First-principles data

Rb2TlSn3F9 [Amm2]
functional: r²SCAN
heat of formation: -2.51 eV/atom